Computed values

orthorhombic MgSiN2 (space group Pna21) | r²SCAN | formation energy: -1.37 eV/atom
B2 LuMg (space group Pm-3m, #221) | r²SCAN | calculated band gap: 0.00 eV
SrSi2 (space group P-3m1), (11-20) surface | PBE | work function: 3.40 eV
Al2B2BaO7 (space group R32, #155) | r2SCAN+rVV10 | hole mass in the heaviest direction: 12.1 mₑ | holes' distance to the next band at their edge: 0.16 eV | electrons' least distance to the next band, among the states near their edge: 1.61 eV | holes' least distance to the next band, among the states near their edge: 0.00 eV
H–Si–Si(O)–F dimer under −0.5% strain | VASP (PBE, half hole) | Si 2p shift of the left atom: 0.05 eV | Si 2p shift of the right atom: 1.41 eV
Si: silicon with 1 As and 2 Ga added, and 1 Si removed, structure aebfbc | r²SCAN | energy from the start: -0.34 eV
SrCaTi2O6 (space group Pmn21) | r²SCAN | calculated band gap: 2.66 eV
Li2O3Pd (131) (space group C2/m, #12) | r²SCAN | ionization potential: 5.38 eV
Cl2GaInO2 (space group P2/c, #13) | r2SCAN+rVV10 | hole mass in the heaviest direction: 13.47 mₑ | holes' distance to the next band at their edge: 0.00 eV | electrons' least distance to the next band, among the states near their edge: 1.97 eV | holes' least distance to the next band, among the states near their edge: 0.00 eV
KTh2ZrAs4 (space group R-3m), (0001) surface | r²SCAN | work function: 1.14 eV
ThCr2Si2-type Co2LaP2 (001) (space group I4/mmm, #139) | RPBE (remark: on (001), nearest to La and P) | energy of CH4's fragments side by side in RPBE: 0.65 eV
Ge, doped with 10^18 cm⁻³ Ga, grown at 900 °C | VASP (PBEsol) | log10 of the holes per cm³: 18.82 | supersaturation: -1.29 eV
Cd recoil in InP under +1.5% strain | PBEsol | energy of the Frenkel pair: 3.52 eV | pair's relaxation volume: -4.41 Å³
CuI doped with zinc (10^15 cm⁻³) and silver (10^18.4 cm⁻³) and annealed at 200 °C following growth at 275 °C in 10^−3 bar of hydrogen with anion share 0.7 | VASP (PBEsol with hybrid band edges) (remark: hydrogen from H2 or its compound with the anion, whichever gives it the lower chemical potential) | log10 of the holes per cm³: 18.84 | log10 of the compensating charge per cm³: 17.45 | supersaturation: -0.318 eV
Al8As9Zn (332) (space group I-4m2, #119) | r²SCAN | surface energy: 0.82 J/m2
In2KLa5N2 (001) (space group Pmma, #51) | PBE | surface energy: 0.26 J/m2